Computed values

m-zirconia, tantalum-nitrogen pair (TaZr–NO), charge +1, spin 1/2, on the O site with 3 Zr at a mean 2.09 Å, about C1 symmetry, nucleus: Zr with 6 O at 2.03 to 2.26 Å and 1 N at 2.25 Å, 2.25 Å from the atom with the most spin; PBEsol on HSE06 geometries (remark: hardly checked against measurements for such a metal; this charge is never the stable one; the isotropic part is numerically unsure by about 3 MHz; the isotropic part lacks core polarization); a_iso(⁹¹Zr): 7.03 MHz